Simulation summary

[r²SCAN+SOC] orthorhombic WGe5C6 (C222), at 6 GPa: average DOS within approximately ±0.4 eV of the Fermi level = 0.306 states/eV per atom
[PBEsol] orthorhombic SrYGa2 (Amm2): ΔHf = -0.48 eV atom⁻¹